Simulation summary

When N on the O site in zircon (ZrSiO4) (charge +3, spin 1, about C1 symmetry, nucleus: Zr with 8 O at 2.02 to 2.71 Å, 3.68 Å from the atom with the most spin) is calculated with PBEsol on HSE06 geometries (remark: this charge is never the stable one; a lower, rearranged state exists; the isotropic part lacks core polarization), the b(⁹¹Zr) (axial hf coupling, A∥ = a + 2b) is -0.71 MHz.
When Zr on the Al site paired with Hf on the Al site in corundum (alumina) (charge -1, spin 1/2, about C1 symmetry, nucleus: Zr with 6 O at 2.08 to 2.23 Å, part of the defect and with the most spin) is calculated with r²SCAN on HSE06 geometries (remark: hardly checked against measurements for such a metal; the orbital term is left out, and may be large; the isotropic part lacks core polarization; in a test radical the isotropic part was over 25% off the all-electron value), the b(⁹¹Zr) (axial hf coupling, A∥ = a + 2b) is 11.0 MHz.
When a vacancy on the O sublattice paired with Ga on the Hf site in HZO (Pc, No. 7) (polar orthorhombic phase, Hf and Zr in alternate (001) planes, charge 0, spin 1/2, on the O site with 2 Hf and 1 Zr at a mean 2.11 Å, about C1 symmetry, nucleus: Zr with 6 O at 2.01 to 2.19 Å, 3.98 Å from the atom with the most spin) is calculated with r²SCAN on HSE06 geometries (remark: this charge is never the stable one; the isotropic part lacks core polarization; in a test radical the isotropic part was over 25% off the all-electron value), the b(⁹¹Zr) (axial hf coupling, A∥ = a + 2b) is -2.94 MHz.
We ran DFT-HSE06 on N on O's site next to N on O's site in monoclinic ZrO2 (P21/c) (charge +1, spin 1/2, on the O site with 3 Zr at a mean 2.09 Å and the O site with 3 Zr at a mean 2.09 Å, about C1 symmetry, nucleus: Zr with 6 O at 2.06 to 2.29 Å and 1 N at 2.21 Å, 2.21 Å from the atom with the most spin) (remark: the isotropic part lacks core polarization) and found that its b(⁹¹Zr) (axial hf coupling, A∥ = a + 2b) is -0.97 MHz.